First-principles data

We ran r²SCAN+rVV10 on Si substituting for Al in LaYAl2O6 (R32) (1 in 8) and found that its ΔE_sub is 3.89 eV.